Calculated properties

## HgZn7S4Te4 in P3m1, Bi substituting for Te (site 4 of 4), 1 in 12
r²SCAN results
remark: doubtful
total spin magnetic moment of the cell: 0.240 μ_B
highest spin moment of any atom: 0.045 μ_B